Task: estimate the MACE-MPA-0 (machine-learned potential) result for Al2CoNi3 (P4mm).
Answer: arithmetic mean of the Voigt and Reuss shear moduli 59.27 GPa, VRH-averaged elastic modulus E 157.9 GPa, C11 208.4 GPa, C12 121.0 GPa, C13 147.8 GPa and C33 163.9 GPa

Task: estimate the HSE06 hybrid DFT result for ordered Sr2InZn3Sn1.5Ge2.5 (Fmm2) (-0.75% biaxial strain in the (001) plane) (remark: doubtful).
Answer: density of states within about 0.4 eV of the Fermi energy 0.150 states/eV per atom

Q: What does evGW0@r2SCAN give for H8PbSr2 (C2/m) (on the lattice of Sr2SnH8)?
A: The computed band gap E_g is 3.02 eV.

Task: estimate the r2SCAN meta-GGA result for F6MgV (P4/mmm) (P4/mmm order with 33% unlike pairs).
Answer: net magnetization 0.14 μB/atom

Task: estimate the DFT (PBEsol) result for Co13Ir3 (Cmm2).
Answer: ρ_calc 12.52 g/cm³, nearest-neighbor distance averaged over all atoms 2.450 Å, unit-cell parameter a 5.099 Å, unit-cell edge length b 8.077 Å, cell parameter along the c axis 8.649 Å and mean Ir-site bond distance (CN = 12) 2.548 Å

Task: estimate the HSE06 hybrid DFT result for Zr4AlIn (Pmma) (remark: doubtful: it includes the strain energy of another functional's geometry).
Answer: ΔE relative to the P-6m2 configuration -0.305 meV atom⁻¹

Q: What does DFT (PBEsol) give for AgAuNi8 (P2/m)?
A: The E_f is 0.17 eV per atom.

Q: What does r2SCAN meta-GGA give for AuBiNa2 (Cmcm)?
A: The E_f is -0.46 eV per atom.

Q: What does SCAN+rVV10 give for BaHO2V (P4/mmm)?
A: The E_f is -2.30 eV per atom.

Q: What does DFT (PBEsol) give for AlCdGaPd5 (I4mm)?
A: The E_f is -0.62 eV per atom.

Q: What does DFT-LDA give for ordered Al2SiSe0.5S0.5 (Aem2)?
A: The computed band gap E_g is 0.20 eV.

Q: What does r2SCAN meta-GGA give for SSc6 (P-31m)?
A: The density of states within about 0.2 eV of the Fermi energy is 1.221 states/eV per atom.

Q: What does HSE06 hybrid DFT give for AgNi4Se8 (F-43m) (+1.6% uniaxial strain along [111])?
A: The computed band gap E_g is 0.00 eV.

Task: estimate the MACE-MPA-0 (machine-learned potential) result for MgPtGa (P63/mmc).
Answer: average volume per atom 16.6 Å3/atom

Q: What does BEEF-vdW give for Pt3V2 (Immm) (at 6 GPa)?
A: The average volume per atom is 14.4 Å3/atom.

Task: estimate the r2SCAN-L result for Gd2B3C2 (Cmmm) (+0.75% uniaxial strain along [001]).
Answer: density of states within about 0.2 eV of the Fermi energy 0.302 states/eV per atom, near-E_F spin polarization 0.32 % and highest spin magnetic moment among all atomic sites 6.778 μ_B

Q: What does DFT (PBEsol) give for CmPd3 (Pm-3m) (-1.5% uniaxial strain along [110])?
A: The computed band gap E_g is 0.00 eV.

Task: estimate the HSE06 hybrid DFT result for ordered Hg0.75Zn0.25S (P-43m) (P-42m order).
Answer: average volume per atom 24.4 Å3/atom

Task: estimate the PET-OMAD-S (machine-learned potential) result for ordered Ta1.5Nb0.5Mo (I4/mmm) (I4/mmm order with 56% unlike pairs).
Answer: ΔE relative to the P4/mmm configuration 17.05 meV atom⁻¹

Q: What does SevenNet-l3i5 (machine-learned potential) give for AgF6LiNa (P-31c)?
A: The C44 is 14.22 GPa, the Poisson's ratio ν_H in the Hill approximation is 0.328, the polycrystalline longitudinal sound velocity is 3.573 km s⁻¹, the speed of sound (shear waves, polycrystal) is 1.808 km s⁻¹ and the θ_D from elastic constants is 251.7 K.

Q: What does DFT (PBEsol) give for Sn2SSeTe2 (P1)?
A: The orientationally averaged effective hole mass (harmonic average) is 0.207 m₀ and the relative energy vs. the C2 ordering with 100% heteroatomic pairs is -1.574 meV atom⁻¹.

Task: estimate the HSE06 hybrid DFT result for CSnY2 (P6_3/mmc) (-2.4% uniaxial strain along [11-20]).
Answer: density of states within about 0.2 eV of the Fermi energy 0.299 states/eV per atom, E(ε) − E(0) 6.150 meV atom⁻¹ and tension-positive uniaxial stress -3.567 GPa

Q: What does r2SCAN meta-GGA give for Cu2GeHgSeTe3 (Cm)?
A: The average volume per atom is 27.3 Å3/atom.

Task: estimate the DFT (PBEsol) result for AsSc4Te2Ti (P2/m) (remark: not the ground state).
Answer: polycrystalline longitudinal sound velocity 4.344 km s⁻¹, speed of sound (shear waves, polycrystal) 2.201 km s⁻¹ and θ_D from elastic constants 259.0 K